Simulation summary

Formula	Symmetry	Case	Method	Remark	Result	experimental value
tetragonal RuNiAl2	I4/mmm, #139	-	PBEsol	-	volume 12.5 Å³ per atom	-
trigonal TiSi2NbC4	P3m1, #156	-2.4% biaxial strain in the (0001) plane	r2SCAN	-	density of states within about 0.2 eV of the Fermi level 0.292 states/eV per atom	-
alpha-quartz silica	P3_121, #152	+1.5% biaxial strain in the (0001) plane, other dimensions held	rigid-ion Morse (force field)	-	energy relative to the unstrained cell 1.629 meV/atom; mean in-plane stress, positive in tension 1.333 GPa	-
triclinic ScGaGeSiO7	P1, #1	-3% biaxial strain in the (001) plane	r2SCAN+D3(BJ)-ATM	-	hole mass (harmonic mean over directions) 1.531 m_e	-
TiMo3CN3	P3m1	+3.38% shear strain between [1-100] and [0001]	MS2	-	calculated band gap 0.00 eV	-
orthorhombic cesium lead bromide	Pnma, #62	+1.2% biaxial strain in the (001) plane	PBEsol	-	longest distance from Br to its first shell of neighbours 3.168 Å; strain normal to the (001) plane -1.014 %	-
rhombohedral Ga2B3N4As	R3m, #160	-	PBE+D3	doubtful: it includes the strain energy of another functional's geometry	formation energy -0.54 eV per atom	-
alpha-tin selenide	Pnma, #62	+1.5% shear strain between [001] and [100]	HSE06	-	calculated band gap 0.96 eV	unstrained SnSe (B29, Pnma): band gap 0.88 eV
palladium	-	-3% biaxial strain in the (110) plane, other dimensions held	r2SCAN	-	density of states within about 0.2 eV of the Fermi level 1.903 states/eV per atom; mean Fermi velocity 3.160 10⁵ m/s; energy relative to the unstrained cell 37.52 meV/atom; mean in-plane stress, positive in tension -14.61 GPa	-
Fe2PtPdNi8	P2/m	+2% biaxial strain in the (001) plane	EAM (force field)	-	volume 11.8 Å³ per atom	-
cubic cobalt gallate	Fd-3m, #227	-	PBE	-	lattice constant a 8.448 Å; density 5.781 g/cm³; mean distance to the nearest neighbour 2.000 Å	a = 8.326 Å (spinel, single crystal)
SnGeRhVTe6	-	two-dimensional structure	HSE06	doubtful	ionization energy 5.19 eV	-
HfSnS2Se2	-	two-dimensional structure, +1% uniaxial strain in its plane, at right angles to a shortest lattice vector	r2SCAN	doubtful	electron affinity 6.23 eV	-
orthorhombic SnTeO4	Cmmm, #65	at 5 GPa	PBEsol	-	lattice constant a 6.878 Å; lattice constant b 6.892 Å; lattice constant c 3.285 Å; density 6.618 g/cm³; mean distance to the nearest neighbour 2.078 Å; shortest distance from Te to its first shell of neighbours 2.151 Å	-
Ca3In2As4	Pnnm	-3% biaxial strain in the (010) plane	PBEsol	-	mean in-plane stress, positive in tension -3.564 GPa	-
rhombohedral HfNb3N4	R-3m, #166	-	PBEsol	-	lattice constant a 3.114 Å; lattice constant c 30.55 Å; density 9.964 g/cm³; mean distance to the nearest neighbour 2.197 Å	-